Computed values

## RhNiCu2(010) slab [No. 12], 3.8 Å thick film
r2SCAN results
remark: doubtful
surface energy: 2.1 J/m2

## Y2Au2Bi(100) slab [No. 127], 11.8 Å thick film
r2SCAN+rVV10 results
surface energy: 1.3 J/m2